Computed values

[transition-state theory on r²SCAN+rVV10] α-cristobalite SiO2(101) surface with 4.9 single silanol groups/nm², reaction O-AlMe(OiPr)* + NH2 → O-AlMe(OCMe2)* + NH3 (hydrogen abstraction by a radical; following O-H* + AlMe2(OiPr) → O-AlMe(OiPr)* + CH4; the grafted Al is bonded to one O and one OH of the surface), in-plane supercell area of 1.63 nm² (remark: not checked against measurements; depends by tenths of an eV on whether the radical is hydrogen-bonded; depends on whether the radical takes a hydrogen bond; the saddle may be that of another motion): log10 of the first-order rate constant in s⁻¹ for barrier crossing from the adsorbed state at 100 °C = 11.0, log10 of the first-order rate constant in s⁻¹ for barrier crossing from the adsorbed state at 200 °C = 11.4, log10 of the first-order rate constant in s⁻¹ for barrier crossing from the adsorbed state at 300 °C = 11.7, log10 of the first-order rate constant in s⁻¹ for barrier crossing from the adsorbed state at 400 °C = 11.9